Simulation summary

Calculations on a Ga atom (bonded to 4 O; 1.97 Å from the defect) at an O vacancy (charge 0; the missing O was bonded to 2 In, 1 Ga and 1 Zn; nearest metals Ga at 2.0 Å, Zn at 2.5 Å, In at 2.6 Å, In at 2.9 Å and Zn at 3.3 Å) in amorphous InGaZnO4 of low density (4.75 g/cm³) with HSE06 on r2SCAN geometries (remark: such values missed their lab check; a learned potential made the glass) yield a C_Q(⁷¹Ga) of 21.4 MHz.